Task: estimate the HSE06 result for Fe_Mo point defect in suspended monolayer 2H-MoSe<sub>2</sub> (remark: a hybrid suits the metal reservoir poorly; not checked against measurements).
Answer: E<sub>f</sub> (q = 0) relative to bcc Fe and bcc Mo 3.28 eV

Q: What does HSE06 give for substitutional C on the S site in freestanding 1T-SnS<sub>2</sub> monolayer (remark: a lower bound, as the guest's own compounds aren't counted; not checked against measurements)?
A: The neutral formation energy, Sn-rich, with C from graphite is 4.32 eV and the neutral formation energy, S-rich, with C from graphite is 5.00 eV.

Task: estimate the r2SCAN+rVV10 result for Mn_Mo+V_Te defect complex in free-standing 2H-MoTe<sub>2</sub> single layer (remark: not checked against measurements).
Answer: formation energy when neutral (from α-Mn, bcc Mo and solid Te) 2.57 eV

Task: estimate the r2SCAN+rVV10 result for C_Se in free-standing monolayer InSe (remark: not checked against measurements).
Answer: formation energy when neutral (from graphite and solid Se) 4.95 eV

Q: What does HSE06 give for Hf on S's site in free-standing monolayer 2H-WS2 (remark: a lower bound, as the guest's own compounds aren't counted; not checked against measurements)?
A: The E<sub>f</sub>(q = 0), W-rich, μ_Hf = μ(hcp Hf) is 1.93 eV and the E<sub>f</sub>(q = 0), S-rich, μ_Hf = μ(hcp Hf) is 3.30 eV.

Task: estimate the rev-vdW-DF2 result for Ge substituting for N in free-standing single-layer h-BN (remark: depends on the cell's size; a lower bound, as the guest's own compounds aren't counted; not checked against measurements).
Answer: E<sub>form</sub> of the neutral defect, B-rich, Ge reference: diamond-structure bulk 5.06 eV and E<sub>form</sub> of the neutral defect, N-rich, Ge reference: diamond-structure bulk 7.61 eV

Task: estimate the rev-vdW-DF2 result for C substituting for Se in an isolated 2H-WSe<sub>2</sub> monolayer biaxially stretched by 4% (remark: a lower bound, as the guest's own compounds aren't counted; not checked against measurements).
Answer: neutral formation energy, W-rich, with C from graphite 2.37 eV and neutral formation energy, Se-rich, with C from graphite 3.04 eV

Q: What does r2SCAN+rVV10 give for S on Sn's site in free-standing monolayer SnS (puckered) (remark: the same atoms are lower as another defect; not checked against measurements)?
A: The formation energy when neutral (from α-S and α-Sn) is 1.85 eV, the E<sub>form</sub> of the neutral defect, Sn-rich is 2.62 eV and the E<sub>form</sub> of the neutral defect, S-rich is 1.08 eV.

Q: What does r2SCAN+rVV10 give for As_S point defect in suspended monolayer 2H-MoS<sub>2</sub> (remark: a lower bound, as the guest's own compounds aren't counted; not checked against measurements)?
A: The formation enthalpy of the neutral defect in the Mo-rich limit, with the As chemical potential set by solid As is 0.87 eV and the formation enthalpy of the neutral defect in the S-rich limit, with the As chemical potential set by solid As is 2.25 eV.

Task: estimate the r2SCAN+rVV10 result for substitutional S on the Zr site in freestanding 1T-ZrS<sub>2</sub> monolayer (remark: not checked against measurements).
Answer: formation energy when neutral (from α-S and hcp Zr) 6.95 eV, E<sub>form</sub> of the neutral defect, Zr-rich 9.55 eV and E<sub>form</sub> of the neutral defect, S-rich 1.76 eV

Task: estimate the rev-vdW-DF2 result for H replacing one P atom in isolated phosphorene (remark: not checked against measurements).
Answer: formation energy when neutral (from H2 gas and black P) 0.86 eV and formation energy when neutral (with P from the monolayer itself and the rest from the elements) 0.97 eV

Q: What does HSE06 give for S adsorbed on free-standing monolayer 1T-HfS<sub>2</sub> (remark: not checked against measurements)?
A: The neutral defect formation energy (α-sulfur reference) is 0.90 eV, the E<sub>form</sub> of the neutral defect, Hf-rich is 3.56 eV and the E<sub>form</sub> of the neutral defect, S-rich is 0.90 eV.